Calculated properties

Formula & Symmetry & Functional & Remark & Relative energy vs. the sphalerite-type polymorph [meV per atom] \\
\hline
AlSb & P42/mnm & GGA-PBEsol & - & 73.80 \\
GaSb & R-3m & r2SCAN+rVV10 & doubtful: it includes the strain energy of another functional's geometry & 83.87 \\
wurtzite GaP & - & optB88-vdW & - & 12.05 \\
ordered Si0.5Ge0.5 & P-6m2 & HSE & doubtful: it includes the strain energy of another functional's geometry & 10.79 \\
ZnSe & P42/mnm & PET-MAD-S 1.6 (machine-learned potential) & - & 59.72 \\
rock-salt AlP & - & PET-OMat-S (machine-learned potential) & - & 284.3 \\
wurtzite MgSe & - & RPA@r2SCAN & - & -2.59 \\
NiAs-type BeTe & - & LDA & doubtful: it includes the strain energy of another functional's geometry & 449.3 \\
BP & P-6m2 & HSE & doubtful: it includes the strain energy of another functional's geometry & 1490 \\
NaCl-type MgTe & - & WC & doubtful: it includes the strain energy of another functional's geometry & -8.42 \\
wurtzite InP & P63mc & GFN1-xTB (tight binding) & - & 12.64 \\
BeSe & P-3m1 & r2SCAN+rVV10 & - & 111.3 \\
AlAs & P42/mnm & r2SCAN+D3(BJ) & doubtful: it includes the strain energy of another functional's geometry & 80.52 \\
B1 BeO & - & GGA-PBEsol & - & 423.6 \\
CdO & R3m & GGA-PBEsol & - & -7.12 \\